Simulation summary

compound & symmetry & system & functional & remark & top zone-centre optical mode [cm⁻¹] \\
\hline
Mo1 S2 Te2 Ti1 & P3m1 & +3% shear strain between [11-20] and [0001] & r2SCAN+D3(BJ) & without LO-TO splitting & 402 \\
As4 Hg2 Si1 Sn1 & I4̄ & -1% biaxial strain in the (001) plane & GGA-PBEsol & without LO-TO splitting & 361 \\
RbLi2VO4 & I-42m & on the lattice of KLi2VO4 & GGA-PBEsol & without LO-TO splitting & 832 \\
β-tellurium trioxide & - & at 2 GPa & GGA-PBEsol & without LO-TO splitting & 806 \\